bare Ru(0001), reaction [C2H5O]* + RuCp2 → C5H5* + [C2H5O]Ru(C5H5) (RuCp2 = bis(cyclopentadienyl)ruthenium) at a full inhibitor layer of ethanol (bound by EtOH → C2H5O* + ½ H2; 5.7 per nm²), 1.57 nm² cell, gas at 10 Pa
functional: transition-state theory on r2SCAN+rVV10
remark: not checked against measurements; a lower path may exist; from a constrained structure, not a true saddle; with estimated vibrations
lg(r_net / s⁻¹) per site, competing pathways excluded, T = 150 °C: -34.9
lg(r_net / s⁻¹) per site, competing pathways excluded, T = 250 °C: -28.3
lg(r_net / s⁻¹) per site, competing pathways excluded, T = 350 °C: -23.8